Calculated properties

At the optB88-vdW level, PdAl (P213) shows an average DOS within approximately ±0.4 eV of the Fermi level of 0.272 states/eV per atom.
According to DFT (PBEsol), a neutral Ta-on-Si antisite in Ta4CoSi (I422) (24-atom cell) has an average DOS within approximately ±0.4 eV of the Fermi level of 0.846 states/eV per atom.
At the r2SCAN+SOC level, HfZr₂N₃ (#187) shows an average DOS within approximately ±0.4 eV of the Fermi level of 0.235 states/eV per atom.
At the r2SCAN+SOC level, Sb substituting for Ge in Hf5Ge3 (P63/mcm) (1 in 12) shows an average DOS within approximately ±0.4 eV of the Fermi level of 0.501 states/eV per atom.
According to hybrid DFT (HSE06), ordered TiNiCuIn₀.₅Al₀.₅ (#115) has an average DOS within approximately ±0.4 eV of the Fermi level of 0.353 states/eV per atom.
According to r2SCAN+D3(BJ), Pd₃Nb₆S₁₇Br (#8) has an average DOS within approximately ±0.4 eV of the Fermi level of 0.169 states/eV per atom.
According to DFT (PBEsol), tantalum incorporated on the zirconium sublattice (Ta_Zr) (site 3 of 3) in ZrNbCN (#156) (site fraction 1/12) has an average DOS within approximately ±0.4 eV of the Fermi level of 0.297 states/eV per atom.
According to r2SCAN+SOC, hcp Al (#194) has an average DOS within approximately ±0.4 eV of the Fermi level of 0.403 states/eV per atom.